compound  functional  remark  formation energy using bulk aluminum and the gas-phase HI molecule as references [eV]
AlHI(ads) on Cu(111)  optB88-vdW//rev-vdW-DF2  the same calculation in rev-vdW-DF2 missed its lab check; an adsorbate has partly split  -2.02